| crystal | space group | system | method | result |
|---|---|---|---|---|
| CdInAlTe4 | I-4 | - | hybrid DFT (HSE06) | theoretical E_g^dir 2.14 eV |
| NaCaAs | P4/nmm | - | r2SCAN, of the electrons alone, at long wavelengths | n 2.745; birefringence δ 0.050 |
| defect chalcopyrite CdIn2Te4 | I-4 | - | an optimally tuned hybrid (PBE-based) | tuned amount of Fock exchange in the short range 30.2 %; spread of the WF selected for tuning 3.56 Å² |
| BaPd2P2 | I4/mmm | - | r2SCAN+rVV10 | formation energy per atom -0.8 eV/atom |
| YRhH3 | Cmcm | - | DFT (PBEsol) | volumetric mass density 6.64 g cm⁻³; D(E_F) 0.11 per eV per atom |
| kagome potassium vanadium antimonide | - | compare: mixture | RPBE against the same mixture | RPBE energy relative to the mixture of competing phases -70 meV atom⁻¹ |
| NbMo2Ge | P4_2/mmc | - | DFT (r2SCAN) | volumetric mass density 9.52 g cm⁻³; energy relative to competing phases 15 meV atom⁻¹; cohesive energy E_c 5.66 eV/atom; D(E_F) 0.42 per eV per atom |
| Ce2N2Te | I4/mmm | - | DFT (r2SCAN) | magnetic moment 0.0 μB per atom |
| Hg7Sb2OF14 | P1 | no spin | DFT (r2SCAN) | average volume per atom 21 Å³/atom |
| InSCl | Pmmn | - | r2SCAN+rVV10 | average volume per atom 24 Å³/atom |
| Pd4HgPb7 | P-43m | - | r2SCAN, from the optical spectrum | Drude plasma energy ħω_p 5.25 eV |
| Na2ZnSiS4 | Pc | - | DFT (PBEsol) | volumetric mass density 2.53 g cm⁻³ |
| SrInON | R3m | - | DFT (r2SCAN) | average volume per atom 15 Å³/atom |
| BaPaO3 | Pm-3m | - | DFT (r2SCAN) | formation energy per atom -3.4 eV/atom |
| Zr5In2C3 | R-3m | - | DFT (r2SCAN) | average volume per atom 17 Å³/atom |
| CuInSi2SbAs3 | P1 | - | the Wannier-Mott model (on r2SCAN's masses and permittivity) | Wannier exciton Bohr radius a_X 139.6 Å; exciton binding energy E_b (Wannier–Mott model) 0.003 eV |
| RbKTeO3 | P-3 | - | DFT (r2SCAN) | average volume per atom 21 Å³/atom |
| niobium(V) oxide | C2 | - | r2SCAN+rVV10 | magnetic moment 0.0 μB per atom |
| Zr2Ru3Sb2 | R3m | temperature: 300 | Boltzmann equation in PBEsol | directionally averaged phonon thermal conductivity at room temperature calculated with PBEsol 10.9 W m⁻¹ K⁻¹ |
| LiGaSi2N4 | Pc | - | DFT (r2SCAN) | formation energy per atom -1.2 eV/atom |
| Na3HS | Pm-3m | - | rev-vdW-DF2 | magnetic moment 0.0 μB per atom |
| Li2NiZnGa2 | P-3m1 | - | DFT (r2SCAN) | formation energy per atom -0.3 eV/atom |
| Li3PtH3 | P4/mmm | - | DFT (r2SCAN) | theoretical E_gap 0.0 eV |
| LiZnB3C3 | C2/m | - | DFT (r2SCAN) | volumetric mass density 3.31 g cm⁻³; energy relative to competing phases 121 meV atom⁻¹; cohesive energy E_c 5.64 eV/atom |
| YThSbTe | P4/mmm | - | DFT (r2SCAN) | magnetic moment 0.0 μB per atom |
| palladium triphosphide | Im-3 | - | DFT (r2SCAN) | formation energy per atom -0.3 eV/atom |
| MgMn2As2 | P-3m1 | - | r2SCAN+rVV10 | average volume per atom 19 Å³/atom |
| cesium hexafluorozirconate | P-3m1 | - | DFT (r2SCAN) | total (electronic + ionic) dielectric constant 8 |
| LiAlSi | F-43m | - | DFT (r2SCAN) | formation energy per atom -0.3 eV/atom |
| NaMgSn | P6_3/mmc | - | r2SCAN+rVV10 | width of the transparency window above the lowest plasmon 0.00 eV; hyperbolic bandwidth 0.00 eV; CIELAB chroma 9; CIELAB lightness 75; a* (+ red, − green) 4; color coordinate b* -8 |
| Pb(IO3)F | Pca2_1 | - | G0W0@r2SCAN (with r2SCAN's spin-orbit coupling added) | theoretical minimum direct band gap (G0W0+SOC) 4.98 eV; theoretical difference between the direct and fundamental band gaps (G0W0+SOC) 0.03 eV |
| BaSbSe2I | P2_12_12_1 | - | r2SCAN+rVV10 | average volume per atom 34 Å³/atom |